Computed values

Q: What does HSE06 at r²SCAN's lattice give for the (B$_{C}$ + B$_{C}$) complex in cubic diamond (C) (charge 0, D3d symmetry, atom: one of the defect's two B, with 3 C and 1 B as neighbours)?
A: The Einstein frequency along the stiffest axis (all other atoms fixed) is 1054 cm^-1.

Task: estimate the PBEsol at r²SCAN's lattice result for B on Al's site next to C on N's site in wurtzite AlN (space group P63mc) (charge 0, C1 but nearly Cs symmetry, atom: the defect's B, with 1 C and 3 N as neighbours).
Answer: Einstein frequency along the stiffest axis (all other atoms fixed) 753 cm^-1